Simulation summary

Within DFT-LDA, B substituting for N in pyrite-type GeN2 in Pa-3 (1 in 16) is found to have a calculated widest band gap in the vicinity of the Fermi level of 1.486 eV and a calculated HOMO-LUMO energy gap ΔEHL of 0.000 eV.